First-principles data

* Ni3Cd2S2 (space group R-3m): phonons alone in PBEsol, at 300 K 300 K mean free path of conduction electrons 10.7 nm
* Lu2YCu (space group P4/mmm): r2SCAN meta-GGA calculated density 8.25 g/cc, formation energy ΔEcp relative to the most competing phases 64 meV per atom, cohesive energy 4.25 eV/atom, D(EF) 1.06 per eV per atom